Computed values

compound; space group; functional; valence-band N_v*K* at the HSE06 level; m_h* in the lightest direction (HSE06) [mₑ]; largest principal hole effective mass (HSE06) [mₑ]; smallest HSE06-calculated vertical energy distance from the hole band to the next band near the VB edge [eV]; assured hole complexity factor calculated with the HSE06 hybrid functional; assured valence-band density of states effective mass at the HSE06 level [mₑ]
Zn2VN3; Cmc21; HSE06; 1.9; 0.67; 2.37; 0.65; 1.9; 1.81
Ag3AsSe4; Pmn2_1, No. 31; HSE06; 2.1; 0.38; 9.46; 0.00; 1.9; 1.18